DFT results

formula	space group	system	method	lowest optical phonon frequency at Γ (imaginary shown as negative) [cm⁻¹]
Eu1 Ni3	No. 166	-	SevenNet-0 (machine-learned potential)	68.05
Cu1 Ge1 P1 S1	No. 160	-	WC	70.72
Cu2 Ge1 La6 Se14 Si1	No. 143	-3.6% uniaxial strain along [1-100], other dimensions held	GGA-PBEsol	43.43
tantalum diarsenide	No. 180	at 10 GPa	SevenNet-0 (machine-learned potential)	-68.11
Cd7 Hg1 Te8	No. 156	-	Stillinger-Weber (force field)	18.20
O4 Pb1 Zn2	No. 227	on the lattice of Ni2PbO4	SevenNet-0 (machine-learned potential)	87.94
Cu4 Y1 Zn2	No. 139	+0.75% biaxial strain in the (001) plane	SevenNet-0 (machine-learned potential)	87.02
BaSr3O4	Pm-3m	+1% biaxial strain in the (001) plane	HISS	91.74